Computed values

| Crystal | Space group | Case | Functional | Remark | Result |
|---|---|---|---|---|---|
| amorphous SiO2 with 4.1 OH per nm² | - | N atom (in a molecule with no bond to the surface; bonded to 2 C and Si; accepting an H bond from O; one of 2 alike) of intact adsorbed SiH(NMe2)3, coverage 0.69 per nm² | r²SCAN ΔSCF on r²SCAN+rVV10 geometries | not checked against measurements; one small patch, and a learned potential made the glass; the surface is metastable, as it has a lower form | core-level N 1s binding-energy shift (relative to N bonded to 2 C and Si in gaseous SiH(NMe2)3) 0.62 eV; initial-state part of the N 1s shift (relative to N bonded to 2 C and Si in gaseous SiH(NMe2)3) 1.40 eV; final-state (screening) part of the N 1s shift (relative to N bonded to 2 C and Si in gaseous SiH(NMe2)3) -0.78 eV |
| hydroxylated (-111) face of monoclinic-phase HfO2 bearing 2.3 terminal and 2.3 bridging OH groups per square nanometer | - | N atom (bonded to H and 2 C; donating an H bond to O) of intact adsorbed pyrrole, coverage 0.76 per nm² | PBEsol ΔSCF on r²SCAN+rVV10 geometries | not checked against measurements | core-level N 1s binding-energy shift (relative to N bonded to H and 2 C in gaseous pyrrole) -1.12 eV |
| β-Si3N4 | P63/m | (C_N–P_Si) defect complex, charge 0, on the N site with 3 Si at 1.73 to 1.74 Å, atom: N with 1 P at 1.69 Å and 2 Si at 1.76 to 1.78 Å, 1.7 Å from the defect | r²SCAN ΔSCF | such values missed their lab check | core-level N 1s binding-energy shift (relative to the same site in the perfect crystal) 0.64 eV; core-level N 1s binding-energy shift (relative to the mean over N's sites in the perfect crystal) 0.74 eV; initial-state part of the N 1s shift (relative to the same site in the perfect crystal) 0.75 eV; final-state (screening) part of the N 1s shift (relative to the same site in the perfect crystal) -0.11 eV |
| amorphous Al2O3 surface with OH at an areal density of 7.2 nm⁻² | - | N atom (bonded to 2 C and Mo; accepting an H bond from O; one of 2 alike) of intact adsorbed Mo(NMe2)4, coverage 0.90 per nm² | r²SCAN ΔSCF on r²SCAN+rVV10 geometries | not checked against measurements; one small patch, and a learned potential made the glass; the surface is metastable, as it has a lower form; at best metastable, as a reacted form is lower | core-level N 1s binding-energy shift (relative to N bonded to 2 C and Mo in gaseous Mo(NMe2)4) 0.31 eV; initial-state part of the N 1s shift (relative to N bonded to 2 C and Mo in gaseous Mo(NMe2)4) 1.05 eV; final-state (screening) part of the N 1s shift (relative to N bonded to 2 C and Mo in gaseous Mo(NMe2)4) -0.74 eV |